First-principles data

With r2SCAN with spin–orbit coupling, we obtain for Zr₂(PO₄)₂(SO₄) (space group Cc) a valence spin splitting of 1 meV and a conduction spin splitting of 26 meV.
Calculations on Na₂SnF₄ (space group C2/c) with r2SCAN with spin–orbit coupling yield a valence spin splitting of 0.00 meV, a valence spin splitting coefficient α of 0.00 eV Å, a conduction spin splitting of 0.00 meV and a conduction spin splitting coefficient α of 0.00 eV Å.
Calculations on BaCdSb (space group C2/m) with r2SCAN with spin–orbit coupling yield a valence spin splitting of 0.00 meV, a valence spin splitting coefficient α of 0.00 eV Å, a conduction spin splitting of 0.00 meV and a conduction spin splitting coefficient α of 0.00 eV Å.
With r2SCAN with spin–orbit coupling, we obtain for PdBrCl (space group P2₁/c) a valence spin splitting of 0.00 meV, a valence spin splitting coefficient α of 0.00 eV Å, a conduction spin splitting of 0.00 meV and a conduction spin splitting coefficient α of 0.00 eV Å.